First-principles data

As3 Ga1 In2 (Cmcm), under 4 GPa by DFT-PBEsol -> unit-cell edge length a 4.035 Å, b-axis lattice constant 25.43 Å, unit cell dimension c 5.491 Å, volumetric mass density 6.178 g/cm3, average nearest-neighbor distance 2.550 Å, minimum first-shell distance around In 2.650 Å